Compound & Space group & Functional & Crystal density [g/cm³] & Formation energy with respect to competing phases [meV atom⁻¹] & Energy of cohesion [eV atom⁻¹] & N(E_F) [per eV per atom] \\
\hline
Ca2Cu2I & P63/mmc & DFT-r2SCAN & 4.30 & -9 & 3.29 & 0.41 \\